DFT results

## AgLi3Sr2Ba2As4 (space group Imm2)
PBEsol results
average distance d_avg from Sr to the 12 nearest atoms: 3.341 Å

## SrCaMgTeO6 (space group Cm)
r2SCAN results
average distance d_avg from Sr to the 12 nearest atoms: 2.792 Å
average distance d_avg from Ca to the 12 nearest atoms: 2.785 Å

## MgSr2TeO6 (space group C2/m)
r2SCAN results
average distance d_avg from Sr to the 12 nearest atoms: 2.807 Å